Simulation summary

Mg2Cd4TeSSe4 (C2/m) by r2SCAN => lattice parameter along the a axis 6.942 Å, b-axis lattice constant 12.02 Å, unit-cell parameter c 6.919 Å, D$_{calc}$ 5.941 g/cc, nearest-neighbor distance averaged over all atoms 2.747 Å, conventional-cell β 109.4 degrees
Li$_4$PbSb$_2$ (No. 166) by PBEsol (remark: without LO-TO splitting) => highest Γ-point phonon frequency 335 1/cm
WReS$_3$Te (No. 156), +3.38% [0001]/[1$\bar{1}$00] shear strain by r²SCAN+D3(BJ) (remark: without LO-TO splitting) => highest Γ-point phonon frequency 433 1/cm
K$_2$C$_4$N$_4$IBr (No. 12) by PBEsol => Voigt–Reuss–Hill shear modulus 3.17 GPa, Hill-averaged Young's modulus 8.61 GPa, Γ-point frequency of the computational cell's topmost phonon branch 2137 1/cm, Poisson's ratio (Hill) 0.360, longitudinal acoustic velocity (polycrystalline average) 2.578 km s⁻¹, transverse wave speed c$_T$ in a polycrystalline solid 1.206 km s⁻¹